Task: estimate the r2SCAN+rVV10 shifted to the HSE06 gap result for SrIn₂Se₄ (Cccm).
Answer: calculated optical absorption onset relative to Eg 0.15 eV, direct absorption onset at α = 10 μm⁻¹ 3.30 eV, coefficient of direct absorption for 589 nm light 0.00 per μm and ideal solar cell efficiency η (thickness L = 0.5 μm, direct absorption) 6.8 %

Q: What does r2SCAN shifted to the HSE06 gap give for AgCu₂MgO₂(SeO₄)₂ (P1)?
A: The calculated optical absorption onset relative to Eg is 0.00 eV, the direct absorption onset at α = 10 μm⁻¹ is 1.83 eV and the ideal solar cell efficiency η (thickness L = 0.5 μm, direct absorption) is 27.3 %.

Task: estimate the r2SCAN+U shifted to the HSE06 gap result for Sr5Ca3Mn5Ti3O24 (P1).
Answer: calculated optical absorption onset relative to Eg 0.28 eV, direct absorption onset at α = 10 μm⁻¹ 2.80 eV, coefficient of direct absorption for 589 nm light 0.00 per μm and ideal solar cell efficiency η (thickness L = 0.5 μm, direct absorption) 14.2 %

Task: estimate the r2SCAN+rVV10 shifted to the HSE06 gap result for InTeCl (P21/c).
Answer: calculated optical absorption onset relative to Eg 0.11 eV, direct absorption onset at α = 10 μm⁻¹ 3.07 eV, coefficient of direct absorption for 589 nm light 0.00 per μm and ideal solar cell efficiency η (thickness L = 0.5 μm, direct absorption) 9.5 %